crystal; functional; remark; refractive index at 1550 nm
amorphous Ge30Sb21Se26S23; r²SCAN with HSE06's shift; a learned potential made the glass; 3.468
amorphous Ge5Se59Te36; r²SCAN with HSE06's shift; a learned potential made the glass; 3.677
glassy Se0.64In0.2Si0.16; r²SCAN with HSE06's shift; a learned potential made the glass; 2.414
amorphous Ge27As23Se31S19; r²SCAN with HSE06's shift; a learned potential made the glass; 2.738
glassy Ge0.41As0.26Se0.2S0.13; r²SCAN with HSE06's shift; a learned potential made the glass; 3.780
glassy Se0.74Sb0.17Ge0.09; r²SCAN with HSE06's shift; a learned potential made the glass; 2.899
glassy Te0.35As0.33Sb0.32; r²SCAN with HSE06's shift; a learned potential made the glass; 5.091
glassy Ge0.27Se0.27Te0.24As0.22; r²SCAN with HSE06's shift; a learned potential made the glass; 3.426
glassy S0.76Sn0.11In0.07Te0.06; r²SCAN with HSE06's shift; a learned potential made the glass; 2.612
glassy Se0.64Si0.21Te0.1Ge0.05; r²SCAN with HSE06's shift; a learned potential made the glass; 2.304
glassy Ge0.5S0.36Sb0.14; r²SCAN with HSE06's shift; a learned potential made the glass; 3.993
glassy Se0.53Ge0.47; r²SCAN with HSE06's shift; a learned potential made the glass; 3.315
glassy Se0.66Ge0.23Sb0.11; r²SCAN with HSE06's shift; a learned potential made the glass; 2.637
glassy Se0.55Ge0.28Sb0.17; r²SCAN with HSE06's shift; a learned potential made the glass; 3.277
glassy Ge0.43Te0.39Se0.18; r²SCAN with HSE06's shift; a learned potential made the glass; 4.196
glassy S0.77Ge0.23; r²SCAN with HSE06's shift; a learned potential made the glass; 2.051
amorphous As50P9Sb9S32; r²SCAN with HSE06's shift; a learned potential made the glass; 3.349
amorphous Ga22Ge15Se63; r²SCAN with HSE06's shift; a learned potential made the glass; 2.473
glassy Se0.39Ge0.37Te0.24; r²SCAN with HSE06's shift; a learned potential made the glass; 3.297
amorphous Ge24Se46S30; r²SCAN with HSE06's shift; a learned potential made the glass; 2.265
glassy As0.5Se0.32In0.1Ge0.08; r²SCAN with HSE06's shift; a learned potential made the glass; 3.516
glassy Se0.54Ge0.28Sb0.18; r²SCAN with HSE06's shift; a learned potential made the glass; 3.370
glassy Te0.52Sb0.33Se0.15; r²SCAN with HSE06's shift; a learned potential made the glass; 4.775
amorphous Ge40As6Te54; r²SCAN with HSE06's shift; a learned potential made the glass; 4.648